{"compound": "Ru", "space_group": "P6₃/mmc, no. 194", "system": "Cr on Ru's site at the coherent twin boundary on (10-12)", "method": "r2SCAN meta-GGA", "remark": "not checked against measurements; the guest's magnetic state differs between sites", "segregation energy E_seg at the fault-plane site with the smaller atomic volume, negative if segregation is favourable [eV]": -0.412}
{"compound": "gallium-doped wurtzite Al₀.₆₇Sc₀.₃₃N (16.7% of cation sites)", "system": "single-domain (0001) epitaxial film, -1% biaxial strain, alloy modeled by one Al₂₄Sc₁₆Ga₈N₄₈ SQS", "method": "r²SCAN+rVV10", "remark": "not checked against measurements", "piezoelectric constant e33 [C/m²]": 1.97, "piezoelectric constant e31 [C/m²]": -0.73, "piezoelectric constant e15 [C/m²]": -0.32, "e31,f [C/m²]": -1.82}
{"compound": "single Br-for-Co substitution 0.2 Å under the mixed Al–Co termination of CoAl(110)", "system": "Br moves off-site on relaxation", "method": "r²SCAN+rVV10 on rescaled rev-vdW-DF2 geometries", "remark": "the same calculation in rev-vdW-DF2 missed its lab check on pure metals; the slab may have a lower magnetic state", "substitution energy with Br referenced to HBr(g) − ½ H₂(g) and Co to ferromagnetic bulk Co [eV]": -1.45, "E_seg (vs. equivalent site 4.1 Å deep, negative when this site is preferred) [eV]": -7.72}
{"compound": "LaAuSb", "space_group": "P63/mmc", "system": "r2SCAN structure", "method": "HSE06 + Boltzmann transport with a constant mean free path", "remark": "the same calculation in r2SCAN missed its lab check; without dispersion, so weakly bound layers or chains may lie too far apart; its Fermi surface is small, so slight doping could change this greatly; this method found a gap on its coarse mesh, which may be false", "apparent charge-carrier density from the modulus of the mean Hall constant at 295 K [×10²² cm⁻³]": 0.0230, "Hall mobility per nanometre of carrier mean free path (T = 295 K) [cm2/V·s]": 5.60}
{"compound": "gaseous HfCp(NH2)", "system": "name: amido(cyclopentadienyl)hafnium", "method": "ωB97X-D3(BJ)", "vibrational zero-point energy [eV]": 2.924}
{"compound": "amorphous Ga₂O₃ (a-Ga₂O₃)", "system": "O atom (bonded to 3 Ga at 1.86 to 1.89 Å) (the 2nd highest in coupling of 3 such), pristine structure from quench run 1", "method": "r²SCAN with semicore states", "remark": "such values missed their lab check; a learned potential made the glass", "oxygen-17 quadrupolar coupling C_Q [MHz]": 5.99}
{"compound": "GaEt3 adsorbed on bare RuAl(110)", "system": "molecular adsorption, coverage 1.00 nm⁻²", "method": "rev-vdW-DF2", "remark": "the same calculation in r2SCAN+rVV10 missed its lab check; partly dissociated, with a bond stretched by over 18%; at best metastable, as a reacted form is lower in r2SCAN+rVV10", "adsorption energy, negative when adsorption is favourable [eV]": -2.08}
{"compound": "α-cristobalite SiO₂(101) surface with 4.9 single silanol groups per nm²", "system": "O atom (in Cl3H2HfO3Si; bonded to Si and Hf) of the adsorbed product of the step Si-O-H* + HfCl4 → Si-O-HfCl3* + HCl (earlier: SiCl4 binds at O-H and loses Cl as HCl, then H2O replaces the grafted group's Cl with OH, releasing HCl (three times)), areal coverage of 0.61 per square nanometer", "method": "PBEsol ΔSCF on r²SCAN+rVV10 geometries", "remark": "not checked against measurements; the product may have lower forms", "oxygen 1s core-electron binding energy shift (ΔCEBE) from O bonded to 2 H in gaseous H₂O [eV]": -2.61}
{"compound": "tetragonal (P42/nmc) HfO₂ co-doped with 6.25 at.% Al and 6.25 at.% Ta (cation basis)", "system": "epitaxially strained to the (001) plane of the polar phase at 0% biaxial strain, in its own lowest-energy orientation, single Hf₂₈Al₂Ta₂O₆₄ SQS", "method": "DFT-LDA", "remark": "not checked against measurements; the tetragonal cell is distorted, and is tetragonal only on average", "min(apc, bpc, cpc) [Å]": 4.941, "length of the middle pseudocubic axis [Å]": 5.030, "largest pseudocubic lattice parameter [Å]": 5.178}
{"compound": "Zn/Nb co-substituted GaN in the layered hexagonal phase, kept flat, with cation-site fractions of 33.3% and 16.7%, respectively", "system": "stress-free, Ga₂₄Zn₁₆Nb₈N₄₈ SQS supercell, one configuration", "method": "DFT (PBEsol)", "remark": "not checked against measurements", "ΔE vs. wurtzite (B4) [meV per formula unit]": 195.8}
{"compound": "tin in place of an tantalum atom in amorphous TaC", "system": "average over sites", "method": "PBEsol on r²SCAN geometries", "remark": "not checked against measurements; a learned potential made the glass; some hops don't start from their lowest state; other atoms move most in some hops; some hops end in hardly any well; only 2 sites gave a value; sites were chosen for an easy hop of the host's atom", "ΔE‡ for the hop into a neighboring Ta vacancy [eV]": 0.92, "vacancy-hop activation energy relative to Ta self-diffusion (migration barrier difference minus binding energy) [eV]": -1.55}
{"compound": "amorphous In-Ga-Zn oxide (In:Ga:Zn = 1:2:1)", "system": "Ga atom (neighbours O at 1.84, 1.86, 1.97 and 2.06 Å; H at 1.66 Å; nearest metal In at 3.20 Å; 1.66 Å from the defect) at an O vacancy holding one H (charge -1; as H on metal; the missing O was bonded to 1 In, 2 Ga and 1 Zn; nearest metals Ga at 1.8 Å, In at 2.0 Å, In at 2.2 Å, Zn at 2.5 Å and In at 3.2 Å)", "method": "HSE06 on r²SCAN geometries", "remark": "such values missed their lab check; a learned potential made the glass; the structure isn't a minimum in HSE06; metals trap two of the electrons, and in HSE06 such forms are almost never as stable as charge +1; the sign means little, as η is near 1", "⁷¹Ga quadrupolar coupling constant C_Q [MHz]": 19.8, "ηQ": 0.92}
{"compound": "atomic Cl adsorbed on hydroxylated bixbyite In2O3(111), with 3.4 bridging OH per nm²", "system": "surface concentration 0.56E14 cm-2", "method": "r²SCAN+rVV10", "remark": "a self-trapped state could be lower; the gap nearly closes, so it's sensitive to the cell and method", "E_def,surf [eV]": 0.87, "interaction energy of the deformed adsorbate and surface [eV]": -2.43, "non-local van der Waals contribution to the adsorption energy [eV]": -0.18, "ZPE change on adsorption [eV]": 0.02, "largest harmonic wavenumber of the adsorbed species [1/cm]": 179}
{"compound": "C-substituted PtSi(011) (Si-terminated, one Si → C, site depth 5.1 Å)", "system": "unit cell with b < a < c, C leaves the site during geometry optimization", "method": "rev-vdW-DF2", "vertical offset of C above the highest atoms of the clean substrate [Å]": -3.19, "off-center displacement of C [Å]": 2.14, "C–Si nearest-neighbour distance [Å]": 1.84, "C–Pt nearest-neighbour distance [Å]": 2.03, "Bader charge on C [e]": -1.43, "largest host-lattice atomic displacement u_max [Å]": 0.49}
{"compound": "S substituting for Al at the Σ3 (111)[1-10] symmetric tilt grain boundary in CsCl-type NiAl", "system": "most stable site, one solute atom per 0.57 nm²", "method": "r2SCAN meta-GGA", "distance from the S solute to the nearest Ni atom [Å]": 2.20, "distance from the S solute to the nearest Al atom [Å]": 2.90, "atoms-in-molecules (AIM) charge of the S solute atom [e]": -0.76, "S solute Voronoi volume [Å³]": 11.9}
{"compound": "gaseous c-Si5H10", "system": "name: cyclopentasilane", "method": "ωB97M-V//ωB97X-D3(BJ)", "cation relaxation energy (E_relaxed − E_neutral geometry) [eV]": -0.60}
{"compound": "2H-MoS₂", "system": "vanadium dopant on a Mo site", "method": "r²SCAN+rVV10 with HSE06 band edges + a hydrogenic model with r²SCAN's band mass", "remark": "less sure for a partly filled d or f shell; this method missed its lab check", "acceptor level (0/-) above Ev [eV]": 0.09, "acceptor level (0/-) below Ec [eV]": 1.39}
{"compound": "bimolecular gas-phase abstraction step H + WF₅ → WF₄ + HF", "method": "ωB97M-V//ωB97X-D3(BJ)", "remark": "this method missed its lab check on transition metals' reaction enthalpies; strong spin-orbit coupling is left out", "enthalpy of reaction at 298 K [kJ mol⁻¹]": -117.5, "Gibbs free energy of reaction at 100 °C and 1 bar [kJ mol⁻¹]": -124.0, "Gibbs free energy of reaction at 200 °C and 1 bar [kJ mol⁻¹]": -125.7, "Gibbs free energy of reaction at 300 °C and 1 bar [kJ mol⁻¹]": -127.2, "Gibbs free energy of reaction at 400 °C and 1 bar [kJ mol⁻¹]": -128.5}
{"compound": "initially bare MgO(100) after substitution of 2.8 O per nm², each by 2 F", "system": "1.41 nm² surface cell", "method": "r²SCAN+rVV10", "remark": "a rebuilt layer, which a real surface needn't reach; from a provisional projection", "F-Mg ICOHP (avg.), added F attached to 4 Mg [eV]": -0.98, "ICOBI_avg (F–Mg) for added F with 4 F–Mg bonds": 0.08}
{"compound": "Ti₅Si₃", "space_group": "P6₃/mcm, no. 193", "system": "Ti on Si's site paired with one Si vacancy", "method": "PBEsol + transition-state theory with r²SCAN vibrations", "remark": "the same calculation in r2SCAN missed its lab check on diffusion in compounds", "lg D of the migrating defect in the [001] direction (c axis), D in cm² s⁻¹, 300 °C": -21.3}
{"compound": "amorphous Si₃N₄, surface groups: 4.3 NH₂/nm² + 4.3 NH/nm²", "system": "reaction N-H* + HfCl4 → N-HfCl3* + HCl at a full inhibitor layer of butanoic acid (bound by nPrCOOH + NH2* → C4H7O2* + NH3; 4.3 per nm²), less one molecule per cell,, lateral cell area 1.16 nm², under 10 Pa of gas", "method": "transition-state theory on rev-vdW-DF2//r²SCAN+rVV10", "remark": "not checked against measurements; its edge-sharing tetrahedra may be unusually reactive; one patch of a glass that a learned potential made; the slab has a lower form; with estimated vibrations", "Arrhenius activation energy of the surface reaction starting from the adsorbed state at 250 °C [eV]": 1.59, "log10 of the rate constant from the adsorbed state in s⁻¹ at 250 °C": -2.2, "log10 of the reverse rate constant in s⁻¹ at 250 °C": 8.1, "log10 γ (γ = reaction probability per collision) at 250 °C": -8.0}
{"compound": "MgCl₂ in its bulk form", "space_group": "R-3m", "system": "etch reaction MgCl2(s) + Hacnac(g) → MgCl(acnac)(g) + HCl(g) (acnac = 4-iminopent-2-en-2-olate)", "method": "r²SCAN+rVV10", "ΔE_rxn per atom removed (overall reaction) [eV]": 2.24}
{"compound": "gas-phase reaction BCl(NMe2)2 → BCl(NMe2) + NMe2", "method": "PBE0-D3(BJ)", "B-N internuclear distance to the outgoing ligand in the undissociated reactant [Å]": 1.413, "Σ(Wiberg-Mayer bond orders) to the leaving ligand": 1.20, "relaxed bond force constant k_relaxed for the bond that dissociates [N/m]": 583, "net charge on the dissociating ligand in the undissociated reactant from Bader analysis [e]": -0.72, "electronic dissociation energy to frozen fragments [kJ mol⁻¹]": 486}
{"compound": "gaseous NbI3", "system": "name: niobium triiodide", "method": "ωB97M-V//ωB97X-D3(BJ)", "remark": "not checked against measurements", "ionization energy (adiabatic) [eV]": 7.66, "adiabatic electron affinity [eV]": 2.70}
{"compound": "chlorinated rutile TiO2(110), with 2.6 terminal Cl and 2.6 bridging Cl per nm²", "system": "surface Ti atom (bonded to 5 O and Cl; 2.5 Å below the surface's top heavy atom; one of 7 alike)", "method": "HSE06 ΔSCF on r²SCAN+rVV10 geometries", "remark": "its lab check passed, but had no case like this; the substrate's Ti line converged slowly; less sure for a transition metal in a compound", "Ti 2p3/2 relative binding energy (substrate line set to zero) [eV]": -0.25}
{"compound": "polar Pca2₁ phase of ZrO₂ with 6.25 cat.% Te", "system": "no applied stress, one quasirandom Zr₃₀Te₂O₆₄ supercell, single-domain homogeneous reversal by way of the T phase (P4_2/nmc)", "method": "DFT-LDA", "remark": "the same calculation in r2SCAN+rVV10 missed its lab check; real films switch at far lower fields", "ideal coercive field from the steepest point of the switching energy profile, forward [MV/cm]": 15.9, "intrinsic coercive field from the maximum slope of the switching path, backward [MV/cm]": 15.9}
{"compound": "gaseous C3H6", "system": "name: propene", "method": "binary-encounter-Bethe (BEB) theory on Hartree-Fock orbitals with an ωB97M-V threshold", "maximum total ionisation cross section by electron impact [Å²]": 7.70}
{"compound": "the gas-phase dissociative electron attachment e⁻ + Me2NNH2 → CH3NNH2 + CH3⁻", "system": "parent molecule: 1,1-dimethylhydrazine", "method": "ωB97M-V//ωB97X-D3(BJ)", "remark": "not checked against measurements", "reaction threshold energy from thermochemistry at 0 K [eV]": 2.63}
{"compound": "baddeleyite (ZrO₂)", "system": "Ir dopant on a Zr site (Ir_Zr), chemical potentials referenced to the elemental phases", "method": "rev-vdW-DF2 with HSE06 band edges", "remark": "not checked against measurements", "defect formation enthalpy with the Fermi energy at midgap [eV]": 9.96, "most stable charge state with the Fermi level at midgap [e]": -1}
{"compound": "vanadium on W's site beside an adatom of H in free-standing monolayer 2H-WSe2", "method": "r²SCAN+rVV10", "remark": "the same atoms are lower as another defect; not checked against measurements", "formation energy when neutral (from bcc V, H2 gas and bcc W) [eV]": 0.29}
{"compound": "bond scission of adsorbed NH₂N that gives NH₂* and N* on iridium (111)", "method": "harmonic transition-state theory on RPBE//rev-vdW-DF2", "decadic logarithm of the forward rate coefficient in s⁻¹ at 200 °C": 6.3, "decadic logarithm of the forward rate coefficient in s⁻¹ at 300 °C": 7.5, "decadic logarithm of the forward rate coefficient in s⁻¹ at 400 °C": 8.3, "log10 of the reverse reaction rate per site in s⁻¹ at unit coverages and 300 °C": 0.3}
{"compound": "ScAl7N8", "space_group": "Cm", "system": "Cr on Al's site, an ordered alloy, on the 2a site with 4 N neighbours at a mean 1.91 Å", "method": "HSE06 hybrid DFT", "remark": "this method missed its lab check on levels", "emission bandwidth at room temperature for electron capture by a center of charge +1 [eV]": 0.68}